Calculations on the conversion of adsorbed CH2C(C)C(CH)CH2 and adsorbed oxygen into adsorbed CH2C(C)C(C)CH2 and adsorbed OH on Ru(10-15) with harmonic transition-state theory on optB88-vdW//rev-vdW-DF2 (remark: the same calculation in rev-vdW-DF2 missed its lab check on barriers) yield a log10 of the forward rate constant in s⁻¹ at 200 °C, per site at unit coverages of -1.8, a log10 of the forward rate constant in s⁻¹ at 300 °C, per site at unit coverages of 0.8, a log10 of the forward rate constant in s⁻¹ at 400 °C, per site at unit coverages of 2.7 and a log10 kb (s⁻¹ per site, unit coverages) at 300 °C of 0.4.